| crystal | symmetry | case | method | remark | result |
|---|---|---|---|---|---|
| pristine InP(110) surface | - | reaction MeOH → OMe* + H* (dissociative adsorption), 1.47 nm² supercell | ωB97M-V//r2SCAN+rVV10 | not checked against measurements | ΔE_ads before reaction (negative if bound) -1.02 eV; reaction energy from separated reactants to product -0.46 eV |
| α-cristobalite SiO2(101) slab bearing 4.9 single silanols (≡Si-OH) per square nanometer of surface | - | band of the O-H stretch of weakly hydrogen-bonded OH bonded to Si (the higher in wavenumber of 2 such; 2 modes per cell) at the reacting site before the step O-SiMe3* + SiCl4 → O-SiCl3* + SiMe3Cl (earlier: SiMe3(NMe2) binds at O-H and loses NMe2 as HNMe2), 1.6 nm² surface cell | r2SCAN+rVV10 | not checked against measurements | IR intensity per cell from the dynamic dipole normal to the surface 2.1 km/mol |
| amorphous oxide of In and Zn in the atomic ratio 2:1 | - | O atom (bonded to 3 In and 1 Zn at 1.89 to 2.53 Å), sample 7, generated by quenching, no defect introduced | r2SCAN with semicore states | such values missed their lab check; a learned potential made the glass | ¹⁷O C_Q -2.02 MHz |
| RC of the gas-phase protolysis Ni(acac)2 + CH₃CH(CH₃)OH -> Ni(CH₃CH(CH₃)O)(acac) + Hacac | - | triplet; Hacac: acetylacetone (enol), acac: acetylacetonate | PBE0-D3(BJ)//ωB97X-D3(BJ) (ωB97X-V for some structures) | not checked against measurements; a ground state's spin is unsure | ΔH(298 K) relative to separated reactants -57.4 kJ/mol |
| PhMe adsorbed on Mo(110) | - | - | detailed balance with unit sticking on optB88-vdW//rev-vdW-DF2 | the same calculation in rev-vdW-DF2 missed its lab check on binding energies | log10 of the desorption rate constant in s⁻¹ at 400 °C 0.1 |
| gallium nitride (GaN) | - | defect pair of Ca substituting for Ga and Mg substituting for Ga, charge -1, spin 1/2, about Cs symmetry, nucleus: N with 4 Ga at 1.93 to 1.97 Å, 2.9 Å from the atom with the most spin, mean of 2 alike | DFT-HSE06 | - | principal component of A(¹⁴N) with the smallest absolute value 1.62 MHz; intermediate-magnitude principal value of the ¹⁴N hyperfine tensor 1.62 MHz; largest-magnitude principal value of the ¹⁴N hyperfine tensor 9.70 MHz; core spin-polarisation contribution to the ¹⁴N Fermi contact term -2.59 MHz |
| 4H-silicon carbide | P63mc | defect pair of S substituting for C and a Si monovacancy, energetically preferred configuration in each charge state | DD-r2SCAN | the spin is unsure; its two charges lie on unlike sites or axes; not checked against measurements | E(+1/0) - E_VBM 1.57 eV; pressure coefficient of the energy separation from the VBM up to the (+1/0) level -4 meV/GPa; pressure coefficient of the energy separation from the (+1/0) level up to the CBM 7 meV/GPa |
| O-deficient site (V_O) with added S close to the a-SiO2/a-InGaZnO4 interface | - | 1.6 Å into the a-SiO2 from interface 1 | DFT-r2SCAN | one site in one model; shallow levels aren't counted | q for E_VBM ≤ EF ≤ E_CBM in a-InGaZnO4 0.00 e |
| amorphous oxide of Ga and Zn in the atomic ratio 1:1 | - | Ga atom (bonded to 4 O; 3.45 Å from the defect) at an O vacancy holding one H (charge +1; as H on metal; the missing O was bonded to 1 Ga and 2 Zn; nearest metals Zn at 1.6 Å, Zn at 1.9 Å, Ga at 2.8 Å, Ga at 3.2 Å and Ga at 3.4 Å) | HSE06 on r2SCAN geometries | such values missed their lab check; a learned potential made the glass; includes a lasting rearrangement of the glass | ⁷¹Ga C_Q 19.9 MHz |
| an extra Mg atom in amorphous WO3 | - | Fermi level at mid-gap | PBEsol on r2SCAN geometries | not checked against measurements; a learned potential made the glass | stable charge state q 2 e |
| gaseous SbMe3 | - | name: trimethylantimony | binary-encounter-Bethe (BEB) theory on G0W0 levels//ωB97X-D3(BJ) | not checked against measurements | Maxwellian EII rate coefficient at kT_e = 2 eV 6.6e-16 m³/s; Maxwellian EII rate coefficient at kT_e = 3 eV 4.4e-15 m³/s; Maxwellian EII rate coefficient at kT_e = 5 eV 2.5e-14 m³/s; Maxwellian EII rate coefficient at kT_e = 10 eV 1.2e-13 m³/s |
| bixbyite In2O3 | Ia-3 | C on O's site next to interstitial H, charge 0, spin 1/2, about C1 symmetry, nucleus: O with 4 In at 2.18 to 2.25 Å and 1 H at 2.19 Å, 2.83 Å from the atom with the most spin | DFT-HSE06 | this charge is never the stable one | oxygen-17 hyperfine interaction tensor eigenvalue closest to zero -8.70 MHz; intermediate-magnitude principal value of the ¹⁷O hyperfine tensor -8.73 MHz; ¹⁷O HFC principal value Aii (greatest in magnitude) -26.3 MHz; core contribution to the ¹⁷O Fermi contact term 4.59 MHz |
| Si(100)-(2×1), with one NH2 and one H on each dimer, and every NH2 on the same side of the row | - | C atom (in C4F6; bonded to F and 2 C, and to Si of the surface; one of 2 alike) of reacted hexafluorobutadiene (turned into C4H4F6N2 (with H4N2 from the slab, on Si)), coverage 0.85 per nm² | PBEsol ΔSCF on r2SCAN+rVV10 geometries | its lab check passed, but had no case like this; other products may be lower | binding energy Eb of the carbon 1s level with respect to the vacuum level of the surface without adsorbates (calibrated to one measured line) 291.03 eV |
| gaseous IrH(EtCp)(NH2)(CO) | - | - | ωB97X-D3(BJ) | - | molecular dipole moment 2.52 D |
| germanium (Ge) | Fd-3m | interstitial copper atom at a 90° Shockley partial dislocation, Burgers vector 1/6⟨112⟩, line along ⟨110⟩, glide plane (111), core structure: glide set, with the single-period reconstruction, one defect per 16.1 Å of line | DFT-r2SCAN | this method missed its lab check in Si; the clean core has a lower form, which was corrected for | dislocation binding energy for a Fermi level 0.02 eV above the valence band maximum, positive if attractive 0.50 eV; dislocation binding energy for a Fermi level 0.25 eV above the valence band maximum, positive if attractive 0.96 eV |
| HfO2 on Al2O3 (both amorphous) | - | O atom (bonded to 1 Al at 1.74 Å and 2 Hf at 2.09 to 2.32 Å; 2.6 Å from the defect's centre; 1.0 Å into the amorphous HfO2 from the interface) at an O vacancy with added H (charge -1; 0.3 Å into the amorphous HfO2 from the interface) in a stack | r2SCAN ΔSCF on HSE06 geometries | atoms' shifts narrowly missed their lab check; one small model of the interface; includes a wider rearrangement of the stack | defect-induced shift in the O 1s binding energy of the same atom -0.17 eV |
| HZO (HfZrO4) | Pc | defect pair of C substituting for O and an interstitial H atom, O site, CN = 1 Hf + 2 Zr, ⟨d⟩ = 2.11 Å, M = 0 μB (q = +1) and 1 μB (q = 0) | DFT-r2SCAN | a lower electronic state was found; one charge is never the lowest (negative U); such energies were too low in their lab check | vertical photoionization energy for electron emission from charge state 0 4.34 eV |
| clean Al(111) surface | - | band of the antisymmetric C-H stretch of CH2 bonded to C and Ru (2 modes per cell) at the reacting site after the step Ru(dmbd)(CO)3 → Ru(dmbd)(CO)2* + CO* (dmbd = 2,3-dimethylbutadiene), 1.1 nm² surface cell | r2SCAN+rVV10 | such values missed their lab check in r2SCAN+rVV10; the product may have lower forms | harmonic wavenumber of the lowest mode in the band 3163 cm^-1; harmonic wave number of the uppermost mode in the band 3190 cm^-1 |
| (Gd, F)-codoped Pbcn HfO2 with 6.25% of the cations replaced by Gd and 3.12% of the anions by F | - | σ = 0, single SQS configuration, Hf30Gd2O62F2 | HSE06 on r2SCAN+rVV10 geometries | not checked against measurements | total energy relative to the ferroelectric orthorhombic phase (Pca21) 11.6 meV per formula unit |
| 2H-MoTe2 (P63/mmc) with Nb on 2% of the Mo sites (2.6×10²⁰ cm⁻³) | - | bulk layered crystal, periodic array of neutral dopants, at the undoped r2SCAN+rVV10 lattice, no spin-orbit coupling | LAK on r2SCAN+rVV10 geometries | not checked against measurements | impurity potential seen by holes 0.10 eV from EV at a crystal momentum transfer of 1.08 Å⁻¹ (rms matrix element × V_cell) 23 eV Å³ |
| amorphous In-Ga-Zn oxide (In:Ga:Zn = 4:1:1) | - | O atom (bonded to 3 In and 1 Zn; 3.42 Å from the defect) at an O vacancy (charge 0; the missing O was bonded to 4 In; nearest metals In at 1.8 Å, In at 2.1 Å, In at 2.2 Å, In at 2.8 Å and In at 3.5 Å) | HSE06 on r2SCAN geometries | such values missed their lab check; a learned potential made the glass; includes a lasting rearrangement of the glass | ¹⁷O C_Q 1.95 MHz |
| atomic O on CO-precovered (6.6 nm⁻²) Al/Co-terminated CoAl(110) | - | supercell area of 0.91 nm² | RPBE//rev-vdW-DF2 | the same calculation in rev-vdW-DF2 missed its lab check on clean surfaces | formation energy ΔEf with respect to gaseous H2O and H2 -0.63 eV; change in adsorption energy relative to the clean surface (positive = weaker binding) -0.32 eV |
| cubic yttrium oxide | - | Zn substituting for Y, Y site, CN = 6 (O), d_avg = 2.28 Å, M = 3 μB (q = +2), 2 μB (q = +1), metastable at q = +1 | HISS | the same atoms are lower as another defect; the spin is unsure; such values missed their lab check | emission FWHM at 0 K for electron capture in charge state +2 0.55 eV |
| amorphous indium gallium zinc oxide with an atomic ratio of In:Ga:Zn = 5:1:3 | - | O atom (bonded to 2 In and 1 Zn; 2.89 Å from the defect) at an O vacancy holding one H (charge +1; as H on metal; the missing O was bonded to 3 In and 1 Zn; nearest metals Zn at 1.9 Å, In at 2.1 Å, In at 2.2 Å, In at 2.8 Å and Zn at 3.0 Å) | DFT-r2SCAN | such values missed their lab check; a learned potential made the glass | ¹⁷O C_Q 4.84 MHz; EFG asymmetry parameter η 0.53 |